Computed values

At the r²SCAN level, a neutral Li interstitial in TiRuSi in Pnma (24-atom cell) (remark: doubtful: the average over energy may be far from the value at the Fermi level itself, and can even change the other way) shows a density of states within about 0.4 eV of the Fermi level of 0.431 states/eV per atom. According to GGA-PBEsol, Pd$_{3}$Au$_{2}$Cu$_{3}$ in No. 47 has a density of states within about 0.4 eV of the Fermi level of 0.548 states/eV per atom. According to r2SCAN+SOC, Ba$_{2}$ScP$_{2}$ in No. 15 has a density of states within about 0.4 eV of the Fermi level of 0.593 states/eV per atom. At the optPBE-vdW level, Au substituting for Al in Ti3AlC2 in P63/mmc (12.5% Au) shows a density of states within about 0.4 eV of the Fermi level of 0.383 states/eV per atom.